HSE06-D3(BJ)//r2SCAN+rVV10 gives H2 adsorbed on methylated amorphous SiO2 (a model of SiOCH), with 2.8 Si-CH3 and 1.4 OH per nm², carrying the product of C-H* + RuO4 → C-(RuO4·H)* (1.45 nm² cell) (remark: not checked against measurements; one patch of a glass that a learned potential made; the slab may have a lower form) a molecular ΔE_ads (negative for binding) of -0.09 eV.
r2SCAN+rVV10 gives Hf(NO3)4 adsorbed on a full inhibitor layer of acetic acid (bound by AcOH → C2H3O2* + ½ H2; 6.7 per nm²) on clean Cu(111) surface (1.48 nm² cell) (remark: not checked against measurements; the adsorbed precursor has a lower state, perhaps behind a barrier) a molecular ΔE_ads (negative for binding) of -0.63 eV.
rev-vdW-DF2//r2SCAN+rVV10 gives (2,4-dimethylpentadienyl)(ethylcyclopentadienyl)ruthenium adsorbed on a full inhibitor layer of 3-hexyne (bound by hexyne → C6H9* + ½ H2; 3.2 per nm²), less one molecule per cell, on clean Ru(0001) surface (1.57 nm² cell) (remark: not checked against measurements) a molecular ΔE_ads (negative for binding) of -0.54 eV.
optB88-vdW//r2SCAN+rVV10 gives tetrakis(dimethylamido)hafnium adsorbed on a full inhibitor layer of ethanethiol (bound by EtSH + OH* → C2H5S* + H2O; 3.3 per nm²) on amorphous HfO2 surface bearing 6.7 OH groups per nm² (1.19 nm² cell) (remark: not checked against measurements; one patch of a glass that a learned potential made) a molecular ΔE_ads (negative for binding) of -1.01 eV.
RPBE//r2SCAN+rVV10 gives aniline adsorbed on amorphous-like RuO2 layer on Ru(0001) with 3.8 surface OH per nm² (modelling Ru's native oxide) (1.57 nm² cell) (remark: not checked against measurements; its electronic state is in doubt; one patch of a glass that a learned potential made) a molecular ΔE_ads (negative for binding) of -0.33 eV.
r2SCAN+rVV10 predicts that Mo(CO)6 adsorbed on a full inhibitor layer of trimethylamine (bound by NMe3 → C3H8N* + ½ H2; 3.4 per nm²) on clean W(110) surface (1.48 nm² cell) (remark: not checked against measurements) has a molecular ΔE_ads (negative for binding) of -0.50 eV.
r2SCAN+rVV10 gives MoCl5 adsorbed on a full inhibitor layer of benzotriazole (bound by benzotriazole → C6H5N3*; 2.0 per nm²) on clean Mo(110) surface (1.54 nm² cell) (remark: not checked against measurements; the inhibitors move aside, over an unknown barrier) a molecular ΔE_ads (negative for binding) of -3.90 eV.
optB88-vdW//r2SCAN+rVV10 predicts that trimethylaluminium adsorbed on a full inhibitor layer of bis(dimethylamino)dimethylsilane (bound by SiMe2(NMe2)2 + H* → SiC4H12N* + C2H7N; 1.8 per nm²) on amorphous Al2O3 surface bearing 7.2 OH groups per nm² (1.11 nm² cell) (remark: not checked against measurements; one patch of a glass that a learned potential made; the slab has a lower form) has a molecular ΔE_ads (negative for binding) of -1.70 eV.